DFT results

r2SCAN+rVV10 on rescaled rev-vdW-DF2 geometries run on one rhodium atom incorporated on the molybdenum sublattice of tetragonal MoSi2 at 1.1 Å below the silicon-terminated (112) face (remark: the same calculation in rev-vdW-DF2 missed its lab check on pure metals) finished: E_f(Rh_Mo) with respect to solid Rh and Mo = -0.14 eV, segregation energy relative to the equivalent site 5.0 Å below the surface (negative if this site is favored) = -0.75 eV
rev-vdW-DF2 run on one W atom filling a monovacancy 4.4 Å beneath the Mo(110) surface (remark: this method missed its lab check on pure metals) finished: E_f(W_Mo) with respect to solid W and Mo = 0.00 eV
r2SCAN+rVV10 on rescaled rev-vdW-DF2 geometries run on one Ge atom filling a monovacancy 2.2 Å beneath the W(110) surface (remark: the same calculation in rev-vdW-DF2 missed its lab check on pure metals) finished: E_f(Ge_W) with respect to solid Ge and W = 1.35 eV, segregation energy relative to the equivalent site 4.4 Å below the surface (negative if this site is favored) = 0.18 eV
r2SCAN+rVV10 on rescaled rev-vdW-DF2 geometries run on one Hf atom filling a monovacancy 1.8 Å beneath the Rh(100) surface (remark: the same calculation in rev-vdW-DF2 missed its lab check on pure metals) finished: E_f(Hf_Rh) with respect to solid Hf and Rh = -2.93 eV, segregation energy relative to the equivalent site 3.7 Å below the surface (negative if this site is favored) = -0.51 eV
RPBE on rescaled rev-vdW-DF2 geometries run on Ni-terminated δ-Ni2Si(100) with In substituted for one Si atom 0.6 Å below the surface, off-site relaxation of In, indices for a cell with b < a < c (remark: the same calculation in rev-vdW-DF2 missed its lab check on pure metals; the clean slab may be magnetic; run without spin, though it may be magnetic) finished: In-on-Si defect formation energy E_f (chemical potentials: gas-phase InH3 − 3/2 H2 for In, elemental solid for Si) = -0.76 eV
rev-vdW-DF2 run on Zn in place of one Si atom 0.6 Å below the Si-terminated C54-TiSi2(111) surface, axes a < b < c (remark: this method missed its lab check on pure metals; the clean surface is partly reconstructed) finished: E_f(Zn_Si) with respect to solid Zn and Si = 0.58 eV, segregation energy relative to the equivalent site 4.4 Å below the surface (negative if this site is favored) = -0.31 eV
rev-vdW-DF2 run on substitutional In at a top-layer Si site of Co/Si-terminated CoSi(100) (remark: this method missed its lab check on pure metals; the clean slab may be magnetic) finished: In-on-Si defect formation energy E_f (chemical potentials: gas-phase InH3 − 3/2 H2 for In, elemental solid for Si) = -1.41 eV
r2SCAN+rVV10 on rescaled rev-vdW-DF2 geometries run on Al-terminated RuAl(100) with one Ru atom 4.3 Å below the surface replaced by F, fluorine relaxes away from the ideal site (remark: the same calculation in rev-vdW-DF2 missed its lab check on pure metals) finished: formation energy of substitutional F on the Ru site relative to HF(g) − 1/2 H2(g) and Ru(s) = 2.28 eV
BEEF-vdW on rescaled rev-vdW-DF2 geometries run on Si-terminated TaSi2(10-12) with one Ta atom 1.2 Å below the surface replaced by P, phosphorus relaxes away from the ideal site (remark: the same calculation in rev-vdW-DF2 missed its lab check on pure metals; metastable, as the impurity lies lower away from the site) finished: P-on-Ta defect formation energy E_f (chemical potentials: gas-phase PH3 − 3/2 H2 for P, elemental solid for Ta) = 2.18 eV
RPBE on rescaled rev-vdW-DF2 geometries run on Cl substituting for one Si atom at a depth of 1.9 Å in Co/Si-terminated CoSi2(110) (remark: the same calculation in rev-vdW-DF2 missed its lab check on pure metals) finished: formation energy of substitutional Cl on the Si site relative to HCl(g) − 1/2 H2(g) and Si(s) = 4.00 eV, segregation energy relative to the equivalent site 3.8 Å below the surface (negative if this site is favored) = 0.35 eV
rev-vdW-DF2 run on NiAl(110) slab with one C atom substituted at the Al site 4.2 Å below its Al/Ni-terminated surface, carbon relaxes away from the ideal site (remark: this method missed its lab check on pure metals; metastable, as a structure with a displaced host atom lies lower) finished: substitutional incorporation energy (C supplied by gaseous CH4 minus 2 H2, displaced Al going to crystalline Al) = 5.24 eV
r2SCAN+rVV10 on rescaled rev-vdW-DF2 geometries run on Si in place of one Ir atom 4.4 Å below the Al/Ir-terminated IrAl(110) surface (remark: the same calculation in rev-vdW-DF2 missed its lab check on pure metals) finished: E_f(Si_Ir) with respect to solid Si and Ir = 3.30 eV
r2SCAN+rVV10 on rescaled rev-vdW-DF2 geometries run on I in place of one Pt atom 4.6 Å below the Pt(111) surface (remark: the same calculation in rev-vdW-DF2 missed its lab check on pure metals) finished: formation energy of substitutional I on the Pt site relative to HI(g) − 1/2 H2(g) and Pt(s) = 2.38 eV
r2SCAN+rVV10 on rescaled rev-vdW-DF2 geometries run on Cl in place of one Si atom 3.1 Å below the Si-terminated PtSi(011) surface, axes b < a < c (remark: the same calculation in rev-vdW-DF2 missed its lab check on pure metals) finished: formation energy of substitutional Cl on the Si site relative to HCl(g) − 1/2 H2(g) and Si(s) = 3.33 eV, segregation energy relative to the equivalent site 5.1 Å below the surface (negative if this site is favored) = 0.13 eV
rev-vdW-DF2 run on Ga substituting for one Si atom at a depth of 0.3 Å in Ni/Si-terminated NiSi(111), lattice constants ordered b < a < c (remark: this method missed its lab check on pure metals) finished: Ga-on-Si defect formation energy E_f (chemical potentials: gas-phase GaH3 − 3/2 H2 for Ga, elemental solid for Si) = -1.63 eV, segregation energy relative to the equivalent site 4.9 Å below the surface (negative if this site is favored) = -0.39 eV
RPBE on r2SCAN geometries run on Ru_Zr in a-Ru50Zr50, averaged over sites (remark: not checked against measurements; a learned potential made the glass; only 1 site gave a value) finished: E_sub with μ_Ru and μ_Zr set to the bulk elements = 1.81 eV
BEEF-vdW on rescaled rev-vdW-DF2 geometries run on one Pt atom filling a monovacancy 4.6 Å beneath the Ru(10-10) surface (remark: the same calculation in rev-vdW-DF2 missed its lab check on pure metals) finished: E_f(Pt_Ru) with respect to solid Pt and Ru = -0.02 eV
BEEF-vdW on rescaled rev-vdW-DF2 geometries run on one S dopant at a first-layer Nb lattice site of the Nb(110) slab, sulfur relaxes away from the ideal site (remark: the same calculation in rev-vdW-DF2 missed its lab check on pure metals) finished: incorporation energy of S in place of Nb (vs. gaseous H2S less H2 for S, crystalline Nb for the removed atom) = -1.87 eV, segregation energy relative to the equivalent site 4.6 Å below the surface (negative if this site is favored) = -1.61 eV
r2SCAN+rVV10 on rescaled rev-vdW-DF2 geometries run on single As_Ir defect on a site 0.7 Å under the stepped (211) surface of Ir, arsenic relaxes away from the ideal site (remark: the same calculation in rev-vdW-DF2 missed its lab check on pure metals; metastable, as the impurity lies lower away from the site) finished: As-on-Ir defect formation energy E_f (chemical potentials: gas-phase AsH3 − 3/2 H2 for As, elemental solid for Ir) = -1.07 eV, segregation energy relative to the equivalent site 4.6 Å below the surface (negative if this site is favored) = -2.08 eV
RPBE on rescaled rev-vdW-DF2 geometries run on Ru in place of one N atom in the top plane of the TiN(100) surface, ruthenium relaxes away from the ideal site (remark: the same calculation in rev-vdW-DF2 missed its lab check on pure metals) finished: substitution energy (Ru taken from solid Ru, N returned to gaseous NH3 minus 3/2 H2) = 2.67 eV, segregation energy relative to the equivalent site 4.3 Å below the surface (negative if this site is favored) = -4.03 eV
PBEsol on r2SCAN geometries run on Mo_Ta in a-Ta50Si20N30, averaged over sites (remark: not checked against measurements; a learned potential made the glass) finished: E_sub with μ_Mo and μ_Ta set to the bulk elements = 0.65 eV
rev-vdW-DF2 run on Al3Sc(111) slab with one W atom substituted at the Al site 2.5 Å below its Al/Sc-terminated surface (remark: this method missed its lab check on pure metals) finished: E_f(W_Al) with respect to solid W and Al = 1.41 eV, segregation energy relative to the equivalent site 4.9 Å below the surface (negative if this site is favored) = -0.08 eV
RPBE on rescaled rev-vdW-DF2 geometries run on one Si dopant at a first-layer Pd lattice site of the Pd(100) slab (remark: the same calculation in rev-vdW-DF2 missed its lab check on pure metals) finished: E_f(Si_Pd) with respect to solid Si and Pd = -2.19 eV, segregation energy relative to the equivalent site 3.9 Å below the surface (negative if this site is favored) = -0.33 eV
rev-vdW-DF2 run on Ag in place of one Ti atom 1.3 Å below the Al-terminated Al3Ti(110) surface, Ag relaxes off the site (remark: this method missed its lab check on pure metals) finished: E_f(Ag_Ti) with respect to solid Ag and Ti = 1.44 eV, segregation energy relative to the equivalent site 4.0 Å below the surface (negative if this site is favored) = -0.01 eV